Task: estimate the r2SCAN+rVV10 result for the (010) surface of monoclinic RbKCuVTe4 (P2/c).
Answer: surface energy 0.17 J m⁻²

Q: What does r2SCAN+rVV10 give for the (001) surface of orthorhombic Tl2CuVSe4 (Fddd)?
A: The surface energy is 0.18 J m⁻².

Q: What does r²SCAN give for the (111) surface of tetragonal Hf7V9Si8 (P4mm)?
A: The surface energy is 2.54 J m⁻².

Task: estimate the r²SCAN result for the (001) surface of Zn3Ti2O7 (Cmc21).
Answer: surface energy 1.25 J m⁻²

Task: estimate the r²SCAN result for the (100) surface of orthorhombic Sr5Sn2P6 (Pbam).
Answer: surface energy 0.56 J m⁻²

Q: What does r²SCAN give for the (112) surface of tetragonal Ti2Fe4BeAl (P4/mmm)?
A: The surface energy is 1.92 J m⁻².

Task: estimate the r²SCAN result for the (11-24) surface of hexagonal TaMo3N6 (P63/mcm).
Answer: surface energy 2.13 J m⁻²

Task: estimate the r²SCAN result for the (132) surface of orthorhombic Fe3AlSi5 (Cmm2) (no spin).
Answer: surface energy 2.05 J m⁻²

Q: What does r²SCAN give for the (11-1) surface of monoclinic Ag2CO3?
A: The surface energy is 0.33 J m⁻².

Q: What does r²SCAN give for the (11-22) surface of hexagonal Dy3(SeO3)4F (P63mc) (remark: may be polar)?
A: The surface energy is 0.69 J m⁻².

Task: estimate the r2SCAN+rVV10 result for the (001) surface of monoclinic Hf4Ge7MoF32 (Pm).
Answer: surface energy 0.11 J m⁻²

Q: What does r²SCAN give for the (10-11) surface of hexagonal CdZr4N3 (P63/mmc)?
A: The surface energy is 1.86 J m⁻².